DFT results

Compound & Case & Functional & Remark & Result \\
\hline
baddeleyite-type HfO$_2$ & native Hf interstitial, total magnetic moment 0 μB for q = 0 and 1 μB for q = -1 & HSE & - & mass-weighted displacement ΔQ between the charge states (0/-1) 5.56 amu^½ Å; largest displacement of an atom between the charge states (0/-1) 0.34 Å \\
beta-Si$_3$N$_4$ & Bi at the Si position, total magnetic moment 1 μB for q = -2 and 0 μB for q = -3 & r²SCAN & it has rearranged away from the named sites & mass-weighted displacement ΔQ between the charge states (-2/-3) 3.93 amu^½ Å; largest displacement of an atom between the charge states (-2/-3) 0.68 Å \\